Calculated properties

ZnSe [R3m], (11-20) surface, 8.0 Å film by optB88-vdW → EA 3.7 eV; vs lab value: ZnSe (cubic, F-43m): electron affinity 4.09 eV
Na2UO3 [C2/m], (010) surface, 5.1 Å film by optB86b-vdW+U+SOC → EA 2.7 eV
ClI$_{2}$InPb [Cmcm, No. 63], nanosheet, 1L by rVV10 → EA 3.6 eV
(100)-oriented BaOSZn surface [Pca2$_{1}$, No. 29], 9.4 Å thin film by PBEsol → EA 2.4 eV
Cl$_{6}$Li$_{2}$Te [P$\bar{3}$1m, No. 162], nanosheet, 1L by rVV10 → EA 4.7 eV
I$_{2}$S$_{2}$Ti [P$\bar{1}$, No. 2], nanosheet, N = 2 layers by HSE06+D3 → EA 4.7 eV
(100)-oriented BeGeN$_{2}$ surface [Pna2$_{1}$, No. 33], 10.3 Å thin film by r2SCAN → EA 4.0 eV
Sr2YSbO6 [P21/c], (010) surface, 8.8 Å film by HISS+SOC → EA 2.6 eV
(11$\bar{2}$0)-oriented Br$_{3}$Cs surface [R$\bar{3}$m, No. 166], 9.6 Å thin film by LDA → EA 4.8 eV
S$_{6}$Sn$_{2}$Zr [P$\bar{3}$1m, No. 162], nanosheet, N = 3 layers by rVV10 (remark: doubtful: the cells may differ in a second way, such as a distortion that only some of them made, so their differences needn't come from the stated change) → EA 6.1 eV
BaZrO3 [R-3c], (11-20) surface, 5.9 Å film by HSE06 → EA 1.0 eV
I$_{2}$NbSeTe [C2/m, No. 12], nanosheet, N = 2 layers by r²SCAN+D3(BJ) → EA 4.0 eV